Simulation summary

chalcopyrite CdSiAs<sub>2</sub> was studied in r2SCAN, where its temperature derivative of the energy gap at room temperature equals -0.43 meV/K, its zero-point motion correction to the bandgap equals -73 meV, its vibrational correction to the energy gap at room temperature including zero-point motion equals -161 meV, its change in band gap from 0 to 300 K equals -88 meV and its average electronic permittivity ε<sub>el</sub> equals 11.40. Experimentally, it has an electronic permittivity of 11.6 (in the basal plane). rhombohedral IrCaF<sub>6</sub> (R-3, #148) was studied in r2SCAN, where its mean atomic volume equals 14.9 Å3/atom.